formula & case & method & remark & vacancy-mediated migration barrier into an adjacent Ta vacancy [eV] \\
\hline
Ge at an Ta site in a-Ta$_2$N & site-averaged & PBEsol on r2SCAN geometries & not checked against measurements; a learned potential made the glass; only 1 site gave a value; sites were chosen for an easy hop of the host's atom & 0.14 \\
W at an Ta site in a-Ta$_{36}$Si$_{14}$N$_{50}$ & site-averaged & PBEsol on r2SCAN geometries & not checked against measurements; a learned potential made the glass; only 1 site gave a value; sites were chosen for an easy hop of the host's atom & 1.59 \\